DFT results

DFT-HSE06 run on trigonal ScB2N3 (No. 156), on the lattice of AlB2N3 finished: theoretical direct band gap = 2.614 eV